DFT results

Compound; Symmetry; Method; Result; measured
SrPtAs2O8; C2/m; r2SCAN; "ρ 5.678 g/cm3; lattice constant a 8.046 Å; b-axis lattice constant 5.435 Å; lattice parameter c 7.515 Å; lattice angle β of the conventional cell 93.72 deg; average distance from the Sr site to its 6 nearest neighbors 2.596 Å"; -
CaLa2Mg; P4mm; r2SCAN; "ρ 4.026 g/cm3; mean nearest-neighbor separation 3.522 Å; lattice constant a 3.758 Å; lattice parameter c 9.994 Å; average distance from the Mg site to its 8 nearest neighbors 3.474 Å"; -
SeO3; P6322; r2SCAN; "ρ 5.747 g/cm3; mean nearest-neighbor separation 1.833 Å; lattice constant a 4.509 Å; lattice parameter c 4.167 Å; average distance from the Se site to its 6 nearest neighbors 1.833 Å"; SeO3 (tetragonal, P-421c): density = 3.44 g/cm³ (298 K)
BSF; P3m1; r2SCAN+D3(BJ); "ρ 2.539 g/cm3; mean nearest-neighbor separation 1.553 Å; lattice constant a 3.066 Å; lattice parameter c 4.972 Å; average distance from the S site to its 3 nearest neighbors 1.955 Å"; -
Sr4RuN4; C2/c; r2SCAN; "ρ 5.061 g/cm3; mean nearest-neighbor separation 2.198 Å; lattice constant a 6.658 Å; b-axis lattice constant 12.18 Å; lattice parameter c 8.564 Å; lattice angle β of the conventional cell 106.4 deg"; -
Mg4S3Te; R3m; r2SCAN; "ρ 2.648 g/cm3; mean nearest-neighbor separation 2.487 Å; lattice constant a 4.135 Å; lattice parameter c 40.78 Å; average distance from the Mg site to its 4 nearest neighbors 2.544 Å"; -
Mg2PtSi2; P4/mbm; r2SCAN; "ρ 5.945 g/cm3; mean nearest-neighbor separation 2.520 Å; lattice constant a 6.203 Å; lattice parameter c 4.353 Å; average distance from the Pt site to its 4 nearest neighbors 2.420 Å"; -
KLiCdS2; I-4m2; HSE06; "ρ 3.130 g/cm3; mean nearest-neighbor separation 2.738 Å; lattice constant a 4.160 Å; lattice parameter c 13.65 Å; average distance from the Cd site to its 4 nearest neighbors 2.539 Å"; -
Zn5MgS6; C2/m; r2SCAN; "ρ 4.553 g/cm3; mean nearest-neighbor separation 2.484 Å; lattice constant a 6.252 Å; b-axis lattice constant 10.78 Å; lattice parameter c 6.239 Å; lattice angle β of the conventional cell 109.5 deg"; -
Nb2TaVC4; R-3m; r2SCAN; "ρ 9.071 g/cm3; mean nearest-neighbor separation 2.186 Å; lattice constant a 3.120 Å; lattice parameter c 30.34 Å; average distance from the Nb site to its 6 nearest neighbors 2.226 Å"; -
Ba3Al2; P-3m1; r2SCAN; "ρ 3.635 g/cm3; mean nearest-neighbor separation 3.483 Å; lattice constant a 5.801 Å; lattice parameter c 7.303 Å; average distance from the Al site to its 11 nearest neighbors 3.680 Å"; -
MgTlInSnS4; I222; HSE06; "ρ 4.774 g/cm3; mean nearest-neighbor separation 2.632 Å; lattice constant a 6.535 Å; b-axis lattice constant 7.921 Å; lattice parameter c 7.936 Å; average distance from Tl to its 10 nearest neighbors 3.365 Å"; -
ScAlNb2O8; P2; r2SCAN; "ρ 4.918 g/cm3; mean nearest-neighbor separation 1.917 Å; lattice constant a 4.669 Å; b-axis lattice constant 5.595 Å; lattice parameter c 4.987 Å; lattice angle β of the conventional cell 90.25 deg"; -
Pt2CuZn; Cmmm; r2SCAN; "ρ 15.64 g/cm3; mean nearest-neighbor separation 2.640 Å; lattice constant a 5.632 Å; b-axis lattice constant 6.908 Å; lattice parameter c 2.833 Å; average distance from the Cu site to its 12 nearest neighbors 2.701 Å"; -
TiGeTe4; P21212; r2SCAN; "ρ 6.088 g/cm3; mean nearest-neighbor separation 2.751 Å; lattice constant a 5.867 Å; b-axis lattice constant 7.418 Å; lattice parameter c 7.909 Å; average distance from Ge to its 6 nearest neighbors 2.941 Å"; -
BaAuNiGa; R3m; r2SCAN; "ρ 8.088 g/cm3; mean nearest-neighbor separation 2.709 Å; lattice constant a 4.411 Å; lattice parameter c 16.91 Å; average distance from the Au site to its 6 nearest neighbors 2.594 Å"; -